{"compound": "La2Au2Ga intermetallic", "space_group": "P4/mbm", "system": "(100)-oriented surface, 3.9 Å thick layer", "method": "HSE06", "E_vac − EF [eV]": 3.4}
{"compound": "Hf2FeCu intermetallic", "space_group": "P4/mmm", "system": "(110)-oriented surface, 4.4 Å thick layer", "method": "r2SCAN", "E_vac − EF [eV]": 4.0}